Computed values

| compound | symmetry | case | method | remark | A_iso(²⁹Si) [MHz] | anisotropic part b of the silicon-29 hyperfine interaction (where A∥ = a + 2b) [MHz] |
|---|---|---|---|---|---|---|
| 4H-carborundum | P63mc | H_i–Ti_Si pair, 4H polytype, charge 0, spin 1/2, on the quasi-cubic site of Si, about Cs symmetry, nucleus: Si with 4 C at 1.84 to 1.93 Å, 2.83 Å from the atom with the most spin | PBEsol on HSE06 geometries | this charge is never the stable one; the isotropic part lacks core polarization | -49.4 | -1.02 |